Simulation summary

With PBEsol, we obtain for the band of the O-H stretch of weakly hydrogen-bonded OH bonded to Si (the lower in wavenumber of 2 such; 2 modes per cell) at the reacting site before the step O-H* + Mo(NtBu)2(NMe2)2 → O-Mo(NtBu)2(NMe2)* + HNMe2 on α-cristobalite SiO2(101) with 4.9 single silanols per nm² (1.6 nm² cell) (remark: not checked against measurements) an IR band intensity per simulation cell (electric field along the surface normal) of 29 km/mol.